Calculated properties

crystal; space group; functional; shallow-donor binding energy in the hydrogenic effective-mass approximation [meV]; effective donor Bohr radius aD [Å]; static permittivity εs in the screened Coulomb potential of a point charge
In2 Mg3 Se6; R-3m; r²SCAN+rVV10; 15.4; 37.2; 12.6
Zn3In2Te6; C2; r²SCAN+rVV10; 15.6; 40.2; 11.5
Ba1 P2; P2_1/c; DFT-r2SCAN; 27.6; 14.0; 18.8
BaS3 (barium trisulfide); P-42_1m; r²SCAN+rVV10; 96.7; 7.0; 11.1
Ag1 Ga1 Se1 Te1; Cc; r²SCAN+rVV10; 9.2; 68.2; 11.4
LaSbS3; P21/c; r²SCAN+rVV10; 114.0; 4.01; 16.3